DFT results

r2SCAN run on CaMg5Ta2O2N6 [Pm] finished: static dielectric constant = 29.6
r²SCANh run on SrNb2O4 [Pbcm] finished: static dielectric constant = 12.2
r2SCAN run on beta-AgI [P63mc] finished: static dielectric constant = 6.4; vs experiment: static permittivity 7 (β, wurtzite)
HSEsol run on Al2Li4Nb4O25Ti5 [P1] finished: static dielectric constant = 30.1
r²SCAN+U, with HSE06's ε∞ run on Be4Al7CrO16 [Pm] finished: static dielectric constant = 8.8
r2SCAN run on B2GaLiO5 [Ima2] finished: static dielectric constant = 9.6
HSE06+D3 run on FPbSSbSe [C2/m] finished: static dielectric constant = 45.8
r²SCAN+rVV10 run on InSb3S6 [P21/m] finished: static dielectric constant = 33.5
r²SCANh run on As12CdMg3S2Si6Zn4 [P1] finished: static dielectric constant = 10.6
r²SCAN+rVV10 run on CaCu2GeSnTe4 [P1] finished: static dielectric constant = 69.7
r2SCAN run on Li2NaO4P [Pmn21] finished: static dielectric constant = 5.7
LDA run on AcBaO6ScZr [C2/m] finished: static dielectric constant = 36.7
r²SCANh run on CaBiAlTiO6 [Pc] finished: static dielectric constant = 203.9
r2SCAN run on B2F2O7P2 [P-3] finished: static dielectric constant = 4.6
r2SCAN run on Hf2O6Ti [Pbcn] finished: static dielectric constant = 29.8
r²SCANh run on Ba3NNb5O14 [Pc] finished: static dielectric constant = 60.5
HSEsol run on NaS4SnY [P2/c] finished: static dielectric constant = 11.8
r²SCANh run on LaNb7O19 [P321] finished: static dielectric constant = 71.0
HSE06+D3 run on zinc-blende GaAs [F-43m] finished: static dielectric constant = 12.2; vs experiment: static permittivity 13.18 (sphalerite, at 1 MHz)
r2SCAN run on B2F8Mg [P-3m1] finished: static dielectric constant = 3.5
r²SCANh run on 10H-CSi [P3m1] finished: static dielectric constant = 9.7; vs experiment: CSi (hexagonal, P63mc): static permittivity 10 (300 K)
HSE06 run on BiO19Ta7 [P-6c2] finished: static dielectric constant = 53.0
HSE06 run on CaGe2(BO3)2 [R-3] finished: static dielectric constant = 7.0
r2SCAN run on CaO4Sr3 [Pm-3m] finished: static dielectric constant = 39.1